Calculated properties

crystal, symmetry, method, remark, energy of mixing from B3AlSb3As and B3InSb3As in the Pmm2 structure [meV/atom]
B₆AlInSb₆As₂, Fmm2, LDA, doubtful: it includes the strain energy of another functional's geometry, 2.444